First-principles data

[HISS] As dangling bond (backed by one Al, one Ga and one In) with added H near the interface of Al2O3 on As-terminated In0.5Ga0.5As(001), in In₀.₅Ga₀.₅As, 0.8 Å from the lower As-terminated In₀.₅Ga₀.₅As(001)/Al₂O₃ interface (no. 2) (remark: one site in one model; shallow levels aren't counted; a lower structure may be missing): stable charge from the valence band maximum to the conduction band minimum of In₀.₅Ga₀.₅As = 0.00 e